Computed values

Sn3SrS4 (R-3m) was studied in r2SCAN, where its volume equals 26 Å³/atom.
CaGeN (P-3m1) was studied in r2SCAN, where its theoretical band gap equals 0.0 eV.